Simulation summary

Σ3 (111)[1-10] symmetric tilt grain boundary of CsCl-structured RuAl with substitutional Zn on Al sites, number of solute atoms per unit GB area = 1.62 nm⁻² / PBEsol + Landauer transport (remark: the same calculation in r2SCAN missed its lab check on pure metals' clean boundaries; may not be converged) / additional specific resistance due to the solute -0.050 fΩ m² / resistance–area product (RA) 1.45 fΩ m² / average probability of electron reflection 66.7 % / area-normalized Landauer conductance 0.4613 ×10¹⁵ S/m²
(21-31) twin boundary in hcp ruthenium containing zinc impurities, substituted for Ru, areal solute concentration 1.07 atoms/nm² / PBEsol + Landauer transport (remark: the same calculation in r2SCAN missed its lab check on pure metals' clean boundaries; may not be converged) / additional specific resistance due to the solute 0.049 fΩ m² / resistance–area product (RA) 0.816 fΩ m² / average probability of electron reflection 55.2 % / area-normalized Landauer conductance 0.6766 ×10¹⁵ S/m²
Σ3 (112)[1-10] symmetric tilt grain boundary in fluorite CoSi2 with Ru at the Co site, number of solute atoms per unit GB area = 2.89 nm⁻² / PBEsol + Landauer transport (remark: the same calculation in r2SCAN missed its lab check on pure metals' clean boundaries; may not be converged) / additional specific resistance due to the solute 0.14 fΩ m² / resistance–area product (RA) 1.74 fΩ m² / average probability of electron reflection 58.7 % / area-normalized Landauer conductance 0.3376 ×10¹⁵ S/m²
fcc Cu with Ti at its Σ27 (115)[1-10] symmetric tilt grain boundary, substituted for Cu, areal solute concentration 1.0 atoms/nm² / r²SCAN + Landauer transport (remark: this method missed its lab check on pure metals' clean boundaries; may depend on the cell's size; may not be converged; the boundary changed form in its last relaxation) / additional specific resistance due to the solute 0.156 fΩ m² / resistance–area product (RA) 0.277 fΩ m² / average probability of electron reflection 23.8 % / area-normalized Landauer conductance 0.8600 ×10¹⁵ S/m²
Zn at the Σ9 symmetric tilt GB in fcc Ir with boundary plane (114) and tilt axis [1-10], substituted for Ir, areal solute concentration 3.19 atoms/nm² / LAK + Landauer transport (remark: the same calculation in r2SCAN missed its lab check on pure metals' clean boundaries; a lower structure may exist; may not be converged) / additional specific resistance due to the solute 0.116 fΩ m² / resistance–area product (RA) 0.686 fΩ m² / average probability of electron reflection 58.1 % / area-normalized Landauer conductance 0.8466 ×10¹⁵ S/m²
Ta at the coherent twin boundary of a Σ3 (111)[1-10] symmetric tilt bicrystal of fcc Rh, substituted for Rh, areal solute concentration 3.2 atoms/nm² / r²SCAN + Landauer transport (remark: this method missed its lab check on pure metals' clean boundaries; may not be converged) / additional specific resistance due to the solute 0.159 fΩ m² / resistance–area product (RA) 0.233 fΩ m² / average probability of electron reflection 34.0 % / area-normalized Landauer conductance 1.460 ×10¹⁵ S/m²
Ag at the symmetric Σ5 (310)[001] tilt GB in W (bcc), substituted for W, areal solute concentration 1.26 atoms/nm² / PBEsol + SOC + Landauer transport (remark: the same calculation in r2SCAN missed its lab check on pure metals' clean boundaries; may not be converged) / additional specific resistance due to the solute 0.29 fΩ m² / resistance–area product (RA) 1.53 fΩ m² / average probability of electron reflection 55.2 % / area-normalized Landauer conductance 0.3617 ×10¹⁵ S/m²
Mn-doped Σ17(530)[001] symmetric tilt grain boundary in bcc Mo, substituted for Mo, areal solute concentration 3.46 atoms/nm² / LDA + Landauer transport (remark: the same calculation in r2SCAN missed its lab check on pure metals' clean boundaries; what a magnetic solute adds depends strongly on the functional; the functionals differ on the solute's moment; may not be converged; its magnetic state is unsure) / additional specific resistance due to the solute -0.056 fΩ m² / resistance–area product (RA) 0.737 fΩ m² / average probability of electron reflection 48.0 % / area-normalized Landauer conductance 0.6512 ×10¹⁵ S/m²
interstitial F at the (112)[1-10] symmetric tilt grain boundary in θ-CuAl2, 1.21 solute atoms per nm² / PBEsol + Landauer transport (remark: the same calculation in r2SCAN missed its lab check on pure metals' clean boundaries; may include another fault beside the boundary; a lower structure may exist; may not be converged) / additional specific resistance due to the solute 0.116 fΩ m² / resistance–area product (RA) 0.632 fΩ m² / average probability of electron reflection 39.4 % / area-normalized Landauer conductance 0.6229 ×10¹⁵ S/m²
Mg at the Σ5 (210)[001] symmetric tilt grain boundary in fcc Al, substituting for Al, 1.12 solute atoms per nm² / r²SCAN + Landauer transport (remark: this method missed its lab check on pure metals' clean boundaries; may not be converged) / additional specific resistance due to the solute 0.044 fΩ m² / resistance–area product (RA) 0.481 fΩ m² / average probability of electron reflection 40.4 % / area-normalized Landauer conductance 0.8412 ×10¹⁵ S/m²
substitutional Mn on the Ni site at the Σ7(321)[-111] symmetric tilt grain boundary in CsCl-type NiAl, number of solute atoms per unit GB area = 3.26 nm⁻² / r²SCAN + Landauer transport (remark: this method missed its lab check on pure metals' clean boundaries; the functionals differ widely on the added resistance; what a magnetic solute adds depends strongly on the functional; may not be converged) / additional specific resistance due to the solute 0.059 fΩ m² / resistance–area product (RA) 0.798 fΩ m² / average probability of electron reflection 45.5 % / area-normalized Landauer conductance 0.5702 ×10¹⁵ S/m²
N-containing (110) twin boundary of NiSi (structure type MnP, N in interstitial positions), number of solute atoms per unit GB area = 1.47 nm⁻² / PBEsol + Landauer transport (remark: the same calculation in r2SCAN missed its lab check on pure metals' clean boundaries; may not be converged) / additional specific resistance due to the solute 0.58 fΩ m² / resistance–area product (RA) 1.73 fΩ m² / average probability of electron reflection 51.6 % / area-normalized Landauer conductance 0.2984 ×10¹⁵ S/m²
Ni substituted on the Al site at the Al3Sc (L1₂) Σ3 (112)[1-10] symmetric tilt boundary, number of solute atoms per unit GB area = 1.22 nm⁻² / LAK + Landauer transport (remark: the same calculation in r2SCAN missed its lab check on pure metals' clean boundaries; may not be converged) / additional specific resistance due to the solute 0.32 fΩ m² / resistance–area product (RA) 2.10 fΩ m² / average probability of electron reflection 54.0 % / area-normalized Landauer conductance 0.2577 ×10¹⁵ S/m²
Ni substituting for Ti at the (131) twin boundary in C54 TiSi2, 1.37 solute atoms per nm², with a the shortest axis and c the longest / LAK + Landauer transport (remark: the same calculation in r2SCAN missed its lab check on pure metals' clean boundaries; may not be converged) / additional specific resistance due to the solute 0.17 fΩ m² / resistance–area product (RA) 2.08 fΩ m² / average probability of electron reflection 56.7 % / area-normalized Landauer conductance 0.2722 ×10¹⁵ S/m²